Calculated properties

crystal, space group, system, method, remark, E_f [eV]
Al₃Zn₃Ti₂, Pmmm, "neutral vacant Al site (Va_Al) (site 2 of 3), 32-atom cell, μi = μi(pure element)", OFR2, doubtful: it includes the strain energy of another functional's geometry, 2.17
Sc2PdAg, Fm-3m, "neutral Pd vacancy, 32-atom cell, from the pure elements", DFT (PBEsol), -, 2.56
K₂CsBr₃, Immm, "neutral vacant Br site (Va_Br) (site 2 of 2), 30-atom cell, μi = μi(pure element)", PET-OMat-S (machine-learned potential), -, 3.65
AgBiTe₂ (silver bismuth telluride), R3̄m, "neutral vacant Te site (Va_Te), 28-atom cell, μi = μi(pure element)", DFT (PBEsol), -, 1.57
ScOsGe, P-62m, "neutral Os-on-Ge antisite (next to 6 Os and 3 Sc), 27-atom cell, from the pure elements", MACE-MPA-0 (machine-learned potential), -, 1.94
Al₃Ni₃PtCo, P4mm, "neutral vacant Co site (Va_Co), 32-atom cell, μi = μi(pure element)", hybrid DFT (HSE06), doubtful: it includes the strain energy of another functional's geometry, 1.07
SnZn₅Y₆, Immm, "neutral vacant Y site (Va_Y) (next to 2 Sn, 6 Y and 6 Zn), 24-atom cell, μi = μi(pure element)", PET-MAD-S 1.6 (machine-learned potential), -, 2.06
Ga₈P₅As₃, R3m, "neutral vacant P site (Va_P) (site 2 of 5), 48-atom cell, μi = μi(pure element)", DFT (r2SCAN), -, 3.92
CoMnSi₂, P4/mmm, "neutral Co antisite on the Si site (Co_Si), 32-atom cell, μi = μi(pure element)", SOGGA, doubtful: it includes the strain energy of another functional's geometry, 1.38
AgAuPd₆, P4/mmm, "neutral vacant Pd site (Va_Pd) (next to 4 Ag and 8 Pd), 32-atom cell, μi = μi(pure element)", PET-MAD-S 1.6 (machine-learned potential), -, 1.10
Zn₂CdS₂Se, R3m, "neutral vacant Se site (Va_Se), 24-atom cell, μi = μi(pure element)", r2SCAN+D4, -, 1.88
Cu₂IrMg, P4/mmm, "neutral Mg antisite on the Cu site (Mg_Cu), 32-atom cell, μi = μi(pure element)", DFT (r2SCAN), -, -0.25
Ga₆PAs₄Sb, Cm, "neutral Ga self-interstitial (Gaᵢ), 36-atom cell, μi = μi(pure element)", DFT (PBEsol), doubtful, 1.82
PdAgF4, P21/c, "neutral Pd-on-Ag antisite, 24-atom cell, from the pure elements", DFT (r2SCAN), -, 0.74
PdPt₃Ca₂Ge₄, P4̄m2, "neutral vacant Ca site (Va_Ca), 30-atom cell, μi = μi(pure element)", hybrid DFT (HSE06), doubtful: it includes the strain energy of another functional's geometry, 3.58
Al₅Ga₃PAs₇, Pm, "neutral vacant As site (Va_As) (site 7 of 7), 32-atom cell, μi = μi(pure element)", SevenNet-0+D3(BJ) (machine-learned potential), -, 2.92